First-principles data

Within r2SCAN+rVV10, the (11-20) facet of Y2TeS (R3m) (4.0 Å thin film) is found to have a surface energy γ of 1.0 J m-2.

The (010) facet of TaNb2 intermetallic (Cmmm) (13.9 Å thin film) was studied in r²SCAN, where its surface energy γ equals 2.4 J m-2.

Within PET-OMAD-S (machine-learned potential), the (111) facet of L12 Pd3Cu (11.0 Å thin film) is found to have a surface energy γ of 1.5 J m-2.

Within HISS, the (001) facet of zirconium sulfide ZrS2 (Fd-3m) (5.1 Å thin film) (remark: doubtful: it includes the strain energy of another functional's geometry) is found to have a surface energy γ of 0.6 J m-2.